Computed values

r²SCAN gives Rh4YB4(101) [No. 137] (terminated by a half-occupied layer of Y, with B beneath) an Y surface-atom displacement along the outward normal, referenced to the slab center of -0.16 Å.

r²SCAN+rVV10 predicts that the (001) surface of Cu2InGaTe4 [I-42m] (ending in half a plane of Cu over 2 Te) has a Cu surface-atom displacement along the outward normal, referenced to the slab center of -1.25 Å.

r²SCAN+U gives Ge2MoO6(100) [No. 15] (terminated by a half-occupied layer of O, with Ge, a half-occupied layer of O and O beneath) an O surface-atom displacement along the outward normal, referenced to the slab center of 0.04 Å.

r²SCAN predicts that In2ZnMg3(100) [No. 123] (terminated by a half-occupied layer of ZnIn2, with 3 Mg beneath) has a Zn surface-atom displacement along the outward normal, referenced to the slab center of -0.34 Å and an In surface-atom displacement along the outward normal, referenced to the slab center of -0.13 Å.

r²SCAN predicts that luzonite-type Ga3InP4(100) (terminated by a half-occupied layer of Ga, with 2 P beneath) has a Ga surface-atom displacement along the outward normal, referenced to the slab center of -1.09 Å.

r²SCAN gives In6IrSr(001) [No. 51] (terminated by a half-occupied layer of In, with In beneath) an In surface-atom displacement along the outward normal, referenced to the slab center of 0.07 Å.

r²SCAN predicts that CuSrBaO3(100) [No. 12] (BaSrO2-terminated, with Cu2O2 beneath) has a Ba surface-atom displacement along the outward normal, referenced to the slab center of 0.09 Å, a Sr surface-atom displacement along the outward normal, referenced to the slab center of -0.05 Å and an O surface-atom displacement along the outward normal, referenced to the slab center of -0.01 Å.

r²SCAN predicts that the (11-1) surface of HoNbO4 [C2/c] (ending in O over Ho) has an O surface-atom displacement along the outward normal, referenced to the slab center of 0.07 Å.